DFT results

formula; symmetry; case; theory; remark; result
Ca2Ir2Ga; Immm; (100) surface, 8.0 Å film; LDA; -; work function 3.48 eV
HgZn5S4Te2; R3; neutral vacancy on the zinc sublattice (site 1 of 3), supercell of 24 atoms; SOGGA; -; "calculated widest gap near the Fermi level 0.520 eV; calculated gap between filled and empty levels 0.000 eV"
Ca9Mg9Pd17AuSi18; R3m; -; PBEsol; -; density of states within about 0.4 eV of the Fermi level 0.417 states/eV per atom
HfTi6SiC4; P-6m2; neutral Ti vacancy (site 2 of 3), 48-atom cell; SG4; -; density of states within about 0.4 eV of the Fermi level 0.461 states/eV per atom
cupric oxide; P42/mmc; neutral vacancy on the oxygen sublattice, 32-atom simulation cell, +1.5% equibiaxial strain parallel to (001); PBEsol; -; density of states within about 0.4 eV of the Fermi level 0.568 states/eV per atom
Fe2Ga2S5; P63/mmc; 2D form, 2-layer slab; HISS; "not the ground state; doubtful"; calculated band gap 2.01 eV
In4GaAl3Sb8; R3m; silicon replacing indium (site 1 of 2), substitution level 1/8; PBEsol; doubtful; substitution energy 1.04 eV
Ca2AgN (110); Cmcm; t_film = 10.4 Å; HISS; doubtful: it includes the strain energy of another functional's geometry; surface energy 1.18 J/m²